Simulation summary

At the optB88-vdW level, vacancy-ordered double perovskite rubidium hexachlorostannate(IV) (remark: doubtful) shows a directionally averaged hole effective mass (harmonic mean) of 1.447 m_e.